When Li₁₄Mn₂O₉ (P3̄, trigonal) (ε_biax = +3% in the (0001) plane) is calculated with AM05, the calculated energy gap is 1.74 eV.

We ran PBEsol on RbKTiCl₆ (I4̄, tetragonal) (at the lattice parameters of RbKZrCl₆) (remark: doubtful) and found that its me* is 2.76 mₑ.

When KMgBiI₆ (P312, trigonal) is calculated with PBEsol, the average volume per atom is 43.0 Å³/atom.

When C₂H₉N₄O₄P (Cc, monoclinic) is calculated with HISS (remark: doubtful), the me* is 2.97 mₑ.

When CuIrI₆ (C2/m, monoclinic) is calculated with rev-vdW-DF2, the ΔEf is -0.39 eV atom⁻¹.

When Sr₃Fe₂O₄I₂ (I4/mmm, tetragonal) is calculated with HSEsol (remark: doubtful: the run may have ended in a false, metastable or unconverged electronic or spin state), the calculated energy gap is 0.00 eV.

We ran PBEsol on Mn3N2 (I4/mmm) (+3% uniaxial strain along [001], other dimensions held) (remark: not the ground state; doubtful) and found that its strain energy is 10.96 meV atom⁻¹.

We ran PBEsol on Ir₈Te₅S₇ (P1, triclinic) (ε_biax = -1.2% in the (001) plane) and found that its strain energy is 5.576 meV atom⁻¹ and its ⟨σ∥⟩ (tension positive) is -4.030 GPa.

We ran rVV10 on C₄H₅BrAtN₃ (P1̄, triclinic) and found that its lowest ω_opt(Γ) (< 0 if imaginary) is 32.16 cm^-1.

We ran PBEsol on MnAg₂ (C2/m, monoclinic) and found that its ΔEf is 0.25 eV atom⁻¹.

We ran r²SCAN on UReB3 (P63/mmc) (+2.4% biaxial strain in the (0001) plane) and found that its calculated energy gap is 0.00 eV.

When CuAlTe₂ (P4₂/m, tetragonal) is calculated with HSE06, the calculated Eg^dir is 3.093 eV and the orientationally averaged effective hole mass (harmonic average) is 0.774 mₑ. Experimentally, CuAlTe2 (I-42d) has a band gap of 2.06 eV (approximate).

When BaMn₃O₄ (Cmmm, orthorhombic) is calculated with PET-OMat-S (machine-learned potential), the lowest ω_opt(Γ) (< 0 if imaginary) is 84.45 cm^-1.

When RbInI₄O₁₂ (C2, monoclinic) (ε_biax = +1% in the (001) plane) is calculated with r²SCAN, the lattice parameter a is 13.34 angstrom, the b is 5.609 angstrom, the lattice parameter c is 8.972 angstrom, the mass density is 4.759 g/cm³, the average nearest-neighbor distance is 1.885 angstrom and the d_min(O–first shell) is 1.786 angstrom.

We ran HSE06 on LaScGeN₂O₂ (P3m1, trigonal) (remark: doubtful) and found that its orientationally averaged effective hole mass (harmonic average) is 1.510 mₑ.

When BaSrMgGa₂Sb₄ (Cm, monoclinic) (at the lattice parameters of BaSrMgGa₂As₄) is calculated with mBEEF, the electronic density of states near the Fermi level (within about 0.2 eV) is 0.330 states/eV per atom.